We ran r²SCAN+SOC on the (010) surface of Cd4SSe3 (C2/m) (7.9 Å film) and found that its ionization energy is 5.3 eV. We ran r2SCAN on the (100) surface of Li2SrAsH (Cmcm) (4.2 Å film) and found that its ionization energy is 3.6 eV. When a sheet of SbAsTe3 (Pnma) (2L) is calculated with rVV10, the ionization energy is 5.0 eV. When the (11-20) Na2Li2SrP2 surface (R-3m) (film thickness 6.6 Å) is calculated with HSE06, the ionization energy is 3.8 eV. We ran r²SCAN+D4 on the (100) LiSrBi surface (Pnma) (film thickness 16.2 Å) and found that its ionization energy is 3.8 eV. When the (100) HfWO4 surface (P4/nmm) (film thickness 3.5 Å) is calculated with r2SCAN, the ionization energy is 3.9 eV. When a sheet of GeI2 (P-3m1) (2 layers) is calculated with rev-vdW-DF2, the ionization energy is 6.0 eV. We ran HSE06 on the (100) K2TlPO4 surface (Imm2) (film thickness 11.3 Å) and found that its ionization energy is 5.5 eV. We ran HISS on the (100) surface of AgCuF3 (Pnma) (8.3 Å film) (remark: doubtful) and found that its ionization energy is 8.1 eV. When the (100) GeSc2Te4 surface (I-4m2) (film thickness 5.8 Å) is calculated with HSEsol, the ionization energy is 5.3 eV. When the (11-20) Pb2CdSnSe4 surface (R3m) (film thickness 6.3 Å) is calculated with SG4, the ionization energy is 4.5 eV. When the (001) Ag2TeO3 surface (P21/c) (film thickness 7.2 Å) is calculated with MS1, the ionization energy is 4.8 eV.